We ran evGW0@r2SCAN on cubic SrCaAgSb (F-43m) (remark: doubtful: the gap is so narrow that the bands may be crossed or inverted) and found that its calculated energy band gap is 0.08 eV.